Compound, Symmetry, Functional, Width of the photon-energy range with hyperbolic dispersion [eV], Absorptive part ε2 of the interband dielectric function averaged from 800 to 2500 nm
orthorhombic Ca2Pd5Si3, "Ibam, No. 72", DFT-r2SCAN, 0.00, 47